baddeleyite-type hafnium oxide, La_Hf–W_Hf pair by DFT-HSE06 (remark: shallow levels aren't counted) => max. stable charge state 2 e
Zn₂Ge₂As₃P (C2, #5), O_As defect, 2a site at x = 0, y = 0.74, z = 0, growth conditions giving the lowest defect formation energy by r2SCAN with HSE06 band edges (remark: further charges may be stable) => E_form (EF at midgap) 2.11 eV
Ba₃FeSbO₇ (I4mm, #107), neutral Va_O defect, Wyckoff 2a, (x, y, z) = (0, 0, 0.69), O-rich chemical potentials by r2SCAN+U => ΔM_net 0.0 μB
CaGa₂O₄ (calcium gallate) (P2₁/c, #14), Si_Ga defect, 4e (0.29, 0.61, 0.62), under optimal growth conditions for forming this defect by r2SCAN with HSE06 band edges => formation energy at the VBM for charge state +1 -3.22 eV, formation energy at the VBM for charge state 0 1.61 eV, formation energy at the VBM for charge state -1 7.15 eV
LiSm₂OsO₆ (P2₁/c, #14), (011) face, top layer half a layer of Li, then O, from the bulk band edges by DFT-r2SCAN (remark: 4f levels left out) => electron affinity χ 2.64 eV
ScPSe₃S (P1̄, #2), Va_S defect by r2SCAN+rVV10 with HSE06 band edges (remark: further charges may be stable) => ε(2+/0) − Ev 0.30 eV, Ec − ε(2+/0) 1.70 eV
CaCo2As2 (I4/mmm), (103) surface, ending in Co over As by DFT-r2SCAN => Co magnetic moment (topmost sites, within atomic spheres) 1.49 μB
tetragonal gadolinium niobate, (001) face, top layer 2 O, then GdNb, from the bulk band edges by DFT-r2SCAN => ionization energy 7.64 eV
Ca₁₁Bi₁₀ (I4/mmm, #139), (001) face, top layer 4 Ca, then Bi and, on the other side, top layer Ca₄Bi₈, then 4 Ca by r2SCAN+rVV10 => mean E_surf 0.74 J/m2, half the trace of the mean surface stress tensor (tensile positive) 0.5 N/m
Si₂ON₂ (disilicon dinitride oxide) (Cmc2₁, #36), Mn_Si defect by DFT-HSE06 (remark: further charges may be stable) => ε(+/0) − Ev 0.97 eV, Ec − ε(+/0) 5.62 eV, ε(0/-) − Ev 2.10 eV, Ec − ε(0/-) 4.49 eV, ε(-/2-) − Ev 3.78 eV, Ec − ε(-/2-) 2.80 eV
NaAuS₄O₁₄ (P2₁/c, #14), (001) face, top layer O, then O, S, O, O and O, from the bulk band edges by DFT-HSE06 => electron affinity χ 6.57 eV
MgCd4Te5 (R3m), Cd vacancy, site 3a at 0 0 0.2 by DFT-HSE06 (remark: further charges may be stable) => ε(2+/0) − Ev 0.29 eV, Ec − ε(2+/0) 1.49 eV, ε(0/2-) − Ev 0.67 eV, Ec − ε(0/2-) 1.12 eV
NiSnO₃ (nickel stannate) (R3c, #161) by r2SCAN+U => NN Sn–O separation 2.03 Å, NN Ni–O separation 2.05 Å
kieserite (MgSO₄·H₂O), Li_Mg defect by r2SCAN with HSE06 band edges (remark: further charges may be stable) => zero-phonon line energy E_ZPL for capture of an electron by the defect with charge 0 5.65 eV, relaxation energy for electron capture in charge state 0 1.42 eV, mean energy of the phonons coupled to electron capture by a center of charge 0 102 meV, Huang–Rhys factor S (lower bound, electron capture, q = 0) 14.0, classical NMP barrier (e⁻ capture, initial charge state 0) 3.15 eV, emission maximum assuming radiative electron capture by a center of charge 0 4.23 eV
CaY₂S₄ (Pnma, #62), Caᵢ defect by r2SCAN with HSE06 band edges (remark: further charges may be stable) => ε(2+/+) − Ev 2.34 eV, Ec − ε(2+/+) 0.13 eV, ε(+/0) − Ev 2.43 eV, Ec − ε(+/0) 0.03 eV
LiSr₂(CN₂)Br₃ (Fd3̄m, #227) by r2SCAN with HSE06 band edges (remark: only lower bounds) => p-type pinning energy E_pin(p) − E_VBM 2.79 eV, n-type Fermi-level limit below the conduction band edge 0.84 eV
α-alumina (R3̄c, #167), Mg_Al–Va_O pair by DFT-HSE06 (remark: shallow levels aren't counted) => max. stable charge state 1 e, most negative stable charge state -1 e
BaSr2GaO4F (I4/mcm), (112) surface, ending in half a plane of Ba2Sr2O2 over 2 O by DFT-r2SCAN => surface formation energy 1.04 J/m2
Pd₄Ge (Cmmm, #65), (110) face, top layer Pd, then Pd and Ge by DFT-r2SCAN => directionally averaged tensile surface stress 0.8 N/m
GdGa₀.₃₇₅Sc₀.₆₂₅O₃ (Pnma, #62), disordered solid solution by DFT-HSE06 => calculated E_gap 6.29 eV
orthorhombic lanthanum indate (Pnma, #62), Zr_La defect, at the chemical potential limit most favorable to the defect by r2SCAN with HSE06 band edges (remark: further charges may be stable) => E_form (EF at midgap) 0.76 eV
sillimanite (Al₂SiO₅), Alᵢ defect by r2SCAN with HSE06 band edges (remark: further charges may be stable) => full width at half maximum of the emission band at room temperature for hole capture at charge +2 0.94 eV
Cs₂KFeF₆ (Fm3̄m, #225), (110) face, top layer 2 F, then Cs₂KFeF₂, from the bulk band edges by DFT-HSE06 => electron affinity χ 2.88 eV
RhPtIn4 (P4/mmm), (100) surface, ending in half a plane of RhIn2 over PtIn2 by DFT-r2SCAN => directionally averaged tensile surface stress 0.6 N/m